formula; space group; method; result
ZrGe3O8; P2; PBEsol; "G_H 76.48 GPa; Young's modulus (Voigt–Reuss–Hill average) 205.3 GPa; excess enthalpy over a mechanical mixture of Pbcn GeO2 and Pbcn ZrO2 37.23 meV per atom; Poisson's ratio (Hill) 0.342; longitudinal wave speed c_L in a polycrystal 7.240 km s⁻¹; polycrystalline transverse sound velocity 3.548 km s⁻¹"
Sc3RhIn3Sn2; P-62m; PET-OMAD-S (machine-learned potential); "G_H 31.08 GPa; Young's modulus (Voigt–Reuss–Hill average) 82.41 GPa; C11 117.6 GPa; C12 72.03 GPa; C13 55.59 GPa; C33 110.8 GPa"